Simulation summary

compound, symmetry, case, theory, remark, electron affinity [eV], expt.
Ga2Al2PAs3, "R3m, #160", "(11-20) facet, 9.8 Å film", LDA, -, 4.69, -
MgO, F-43m, "(110) surface, 9.6 Å film", HSE06@PBE, -, 2.28, "MgO (rocksalt, Fm-3m): electron affinity 0.85 eV (300 K)"
Hg5Se4Te, "I-4m2, #119", "(100) facet, 8.8 Å film", r²SCAN, -, 4.63, -
Sc2BiO4Br, -, "(101)-oriented film, about 7 Å thick (on the ordered crystal's own axes), with S for the outermost O", PBEsol, -, 3.62, -
BAlP2, R3m, "(11-20) surface, 7.0 Å film", PBE+D3, -, 4.57, -
Sn2Ge2C, "Cm, #8", "(010) facet, 7.9 Å film", PBE, -, 4.17, -
AgO4I, "I-42m, #121", "(100) facet, 5.2 Å film", PBEsol, -, 6.01, -
Sc3InAlN5, "I4mm, #107", "(110) facet, 4.4 Å film", PBEsol, -, 3.10, -
Ge4Si, "C2/m, #12", "(100) facet, 17.2 Å film, hydrogen-capped", PBEsol, -, 3.75, -
Na4ZrCO6, "C2, #5", "(100) facet, 14.0 Å film", PBE, -, 1.55, -
cristobalite-type GeO2, "P4_12_12, #92", "(100) facet, 10.0 Å film", PBEsol+D3(BJ), -, 5.05, -
BiSbSeTe2, "R3m, #160", "atomically thin sheet, 2 layers", PBE+D3(BJ), doubtful, 4.54, -
PbSnSTe, "Pmmn, #59", "(100) facet, 8.7 Å film", LDA, -, 4.02, -
Al2B2N3P, "Cm, #8", "(010) facet, 6.7 Å film", PBEsol, -, 3.33, -
ScAlN2, "P3m1, #156", "(11-20) facet, 6.7 Å film", PBE, -, 2.17, -
ZnSe, -, "(110)-oriented film, about 10 Å thick, with O for the outermost Se", PBEsol, -, 4.88, -
diamond cubic Si, Fd-3m, "(001) surface, 21.7 Å film, hydrogen-capped", PBEsol, -, 4.08, -
NaLiSb2Se4, "Cm, #8", "(010) facet, 5.7 Å film", SCAN, -, 4.41, -
monoclinic GaAlO3, -, "(100) facet, 17.5 Å film", LDA, -, 4.04, -
GeSe2, "Fdd2, #43", "(010) facet, 22.1 Å film", PBE, -, 4.68, -
Zn2SeTe, "R3m, #160", "(11-20) facet, 8.3 Å film", LDA, -, 3.78, -
Al2PAs, "Pmn2_1, #31", "(100) facet, 3.9 Å film", HSEsol, -, 3.59, -
ScAlO3, "R3c, #161", "(11-20) facet, 5.1 Å film", r²SCAN0, -, 1.50, -
rhombohedral Bi2Se3, "R-3m, #166", "atomically thin sheet, 2 layers", PBEsol+D3, -, 5.14, -